Mg2CdSe3 (space group Cmc21), (110) surface | r²SCAN+rVV10 | ionization potential: 6.50 eV
CsGdSiS4 (space group P212121), (001) surface | DFT (r2SCAN) | ionization potential: 4.00 eV
orthorhombic K2SnTe3(110) (space group #64) | r²SCAN+rVV10 | ionization potential: 5.05 eV
Te2SeO7 (space group Pmn21), (010) surface | DFT (r2SCAN) | ionization potential: 8.39 eV
InAl2P3 (space group Cc), (010) surface | DFT (r2SCAN) | ionization potential: 5.75 eV
MgZn3S4 (space group Pmn21), (110) surface | DFT (r2SCAN) | ionization potential: 6.67 eV
tetragonal yttrium oxytelluride (Y2O2Te) (space group #139), (001) surface | DFT (r2SCAN) | ionization potential: 6.16 eV
FeZrCl6 (space group P-31c), (0001) surface | r²SCAN+rVV10 | ionization potential: 6.00 eV
orthorhombic samarium scandium oxide (SmScO3) (space group #73), (111) surface | DFT (r2SCAN) (remark: 4f levels left out) | ionization potential: 5.67 eV
orthorhombic potassium calcium triiodide (KCaI3) (space group #63), (130) surface | DFT (r2SCAN) | ionization potential: 5.92 eV
orthorhombic MgW2O6(210) (space group #31) | r²SCAN+U+rVV10 | ionization potential: 5.82 eV
O'-form phosphorus(V) oxide(100) | r²SCAN+rVV10 | ionization potential: 9.92 eV
CdZrF6 (space group R-3), (10-11) surface | r²SCAN+rVV10 | ionization potential: 10.25 eV
scheelite-type lutetium vanadate(001) | DFT (r2SCAN) | ionization potential: 7.74 eV
zinc-blende ZnPo(110) | DFT (r2SCAN) | ionization potential: 4.89 eV
ilmenite-type MgMnO3(0001) | DFT (r2SCAN) | ionization potential: 5.60 eV